DFT results

| crystal | case | theory | remark | result |
|---|---|---|---|---|
| low-cristobalite SiO2 (101) facet terminated by single silanols at 4.9/nm² | O atom (in a molecule with no bond to the surface; bonded to C and Si; accepting an H bond from O; one of 3 alike) of intact adsorbed Si(nPr)(OMe)3, θ = 0.61 nm⁻² | r2SCAN on r2SCAN+rVV10 geometries | - | initial-state Bader charge of O (no core hole) -1.39 e; net Bader charge of the core-ionized oxygen atom, core-hole charge included -0.79 e; core-hole-induced increase in the adsorbate's Bader electron count (overestimates CT) 0.08; max–min spread in initial-state O 1s chemical shifts among like atoms 0.21 eV |
| hydroxyl-terminated wurtzite ZnO(0001) with bridging OH at a surface density of 5.6 nm⁻² | O atom (in C4H10AlO; bonded to C and Al, and to Zn of the surface) of the adsorbed product of the step O-H* + AlMe2(OiPr) → O-AlMe(OiPr)* + CH4, θ = 0.92 nm⁻² | r2SCAN on r2SCAN+rVV10 geometries | the slab has an unscreened polarization field; the product may have lower forms | initial-state Bader charge of O (no core hole) -1.34 e; net Bader charge of the core-ionized oxygen atom, core-hole charge included -0.79 e; core-hole-induced increase in the adsorbate's Bader electron count (overestimates CT) 0.20 |